P replacing one Si atom near the interface of the Si$_3$N$_4$/Si(001) stack after H addition, z = 1.2 Å into Si, with z = 0 at interface 1 by HSE06 (remark: one site in one model; shallow levels aren't counted) → equilibrium trap charge state with E$_F$ at E$_v$ of Si 2 e, stable charge state with the Fermi level at the conduction band minimum of Si 0.00 e
O vacancy with added F near the interface of SiO$_2$ on the (001) surface of Si (model 2), z = 0.8 Å into Si, with z = 0 at interface 1 by TASK (remark: one site in one model; shallow levels aren't counted) → equilibrium trap charge state with E$_F$ at E$_v$ of Si 1 e, stable charge state with the Fermi level at the conduction band minimum of Si -1 e